## clean C54-TiSi<sub>2</sub>(001), surface Ti atom (bonded to 8 Si, and to Cl of the adsorbate; 0.1 Å above the adsorbate-free surface's top heavy atom) beside reacted SiH3Cl (split into SiH3 (on Si and Ti) and Cl (on Ti)), adsorbed at a surface density of 0.64 × 10¹⁴ per cm²
RPBE ΔSCF on r2SCAN+rVV10 geometries results
remark: its lab check passed, but had no case like this; the thin slab distorts; the surface is metastable, as it has a lower form; its calibration, in a metal, may not carry over; other products may be lower
Ti 2p3/2 core-level binding energy relative to E<sub>F</sub> (calibrated against one experimental peak): 454.17 eV

## pristine titanium (0001) substrate, surface Ti atom (bonded to 9 Ti, and to 2 Cl and Mo of the adsorbate; level with the adsorbate-free surface's top heavy atom; one of 2 alike) beside the adsorbed product of the step MoCl5 → MoCl4* + Cl*, adsorbed at a surface density of 0.84 × 10¹⁴ per cm²
RPBE ΔSCF on r2SCAN+rVV10 geometries results
remark: its lab check passed, but had no case like this; the product may have lower forms
Ti 2p3/2 core-level binding energy relative to E<sub>F</sub> (calibrated against one experimental peak): 453.66 eV
XPS chemical shift of Ti 2p3/2 from the substrate component: -0.07 eV

## bare (100) face of TiN, surface Ti atom (bonded to H and 5 N, and to Si of the adsorbate; 0.1 Å below the adsorbate-free surface's top heavy atom) beside the adsorbed product of the step SiH4 → SiH3* + H*, adsorbed at a surface density of 0.86 × 10¹⁴ per cm²
PBEsol ΔSCF on r2SCAN+rVV10 geometries results
remark: its lab check passed, but had no case like this; the program warned about the relaxation's electronic state; its calibration, in a metal, may not carry over; the product may have lower forms
Ti 2p3/2 core-level binding energy relative to E<sub>F</sub> (calibrated against one experimental peak): 454.87 eV

## hydroxylated monoclinic HfO2(001), with 7.6 bridging OH per nm², Ti atom (in C9H21O3Ti; bonded to 3 O, and to 3 O of the surface) of the adsorbed product of the step O-H* + Ti(OiPr)4 → O-Ti(OiPr)3* + iPrOH, coverage 0.95 per nm²
r2SCAN ΔSCF on r2SCAN+rVV10 geometries results
remark: its lab check passed, but had no case like this; its calibration, in a metal, may not carry over; the product may have lower forms; less sure for a transition metal in a compound
Ti 2p3/2 core-level binding energy (CLBE, from the surface's pre-adsorption vacuum level, aligned to one measured peak): 462.60 eV

## clean anatase TiO<sub>2</sub>(101) surface, surface Ti atom (bonded to 5 O, and to S of the adsorbate; 0.8 Å below the adsorbate-free surface's top heavy atom) beside intact adsorbed thiophene, adsorbed at a surface density of 0.86 × 10¹⁴ per cm²
r2SCAN ΔSCF on r2SCAN+rVV10 geometries results
remark: its lab check passed, but had no case like this; its calibration, in a metal, may not carry over; less sure, as electrons probably drifted into a level that the hole pulls down; less sure for a transition metal in a compound
Ti 2p3/2 core-level binding energy (CLBE, from the surface's pre-adsorption vacuum level, aligned to one measured peak): 463.26 eV

## AlN(10-10) fully covered with Al-OH and N-H groups (one OH per top Al, one H per top N), Ti atom (in C6H18N3Ti; bonded to 3 N, and to O of the surface) of the adsorbed product of the step O-H* + Ti(NMe2)4 → O-Ti(NMe2)3* + HNMe2, adsorbed at a surface density of 1.08 × 10¹⁴ per cm²
r2SCAN ΔSCF on r2SCAN+rVV10 geometries results
remark: its lab check passed, but had no case like this; the surface is metastable, as it has a lower form; its calibration, in a metal, may not carry over; the product may have lower forms; less sure for a transition metal in a compound
Ti 2p3/2 core-level binding energy (CLBE, from the surface's pre-adsorption vacuum level, aligned to one measured peak): 461.07 eV

## Ge(100)(2×1) with 0.5 ML OH and 0.5 ML H paired on each dimer, with OH confined to one side of the row, Ti atom (in C9H21O3Ti; bonded to 3 O, and to O of the surface) of the adsorbed product of the step O-H* + Ti(OiPr)4 → O-Ti(OiPr)3* + iPrOH, adsorbed at a surface density of 0.78 × 10¹⁴ per cm²
PBEsol ΔSCF on r2SCAN+rVV10 geometries results
remark: its lab check passed, but had no case like this; its calibration, in a metal, may not carry over; the product may have lower forms; less sure, as electrons probably drifted into a level that the hole pulls down; less sure for a transition metal in a compound
Ti 2p3/2 core-level binding energy (CLBE, from the surface's pre-adsorption vacuum level, aligned to one measured peak): 461.18 eV

## pristine tungsten (110) substrate, Ti atom (bonded to 4 Cl, and to 4 W of the surface) of intact adsorbed TiCl4, adsorbed at a surface density of 0.88 × 10¹⁴ per cm²
PBEsol ΔSCF on r2SCAN+rVV10 geometries results
remark: its lab check passed, but had no case like this; its calibration, in a metal, may not carry over; at best metastable, as a reacted form is lower; less sure for a transition metal in a compound
Ti 2p3/2 core-level binding energy relative to E<sub>F</sub> (calibrated against one experimental peak): 454.40 eV